transition-state theory on rev-vdW-DF2//r2SCAN+rVV10 run on bare W(110), reaction MoCl5 → MoCl4* + Cl* at a full inhibitor layer of pyrrole (bound by pyrrole → C4H4N* + ½ H2; 4.7 per nm²), 1.48 nm² cell, gas at 10 Pa (remark: not checked against measurements; each molecule is taken to wait as the bound ion; from a constrained structure, not a true saddle; the adsorbed precursor is ionized, so this holds only at about one per cell; the top may be a constrained point on the way into the layer; with estimated vibrations) finished: decadic logarithm of the rate coefficient in s⁻¹ for reaction out of the adsorbed state at 400 °C = -0.5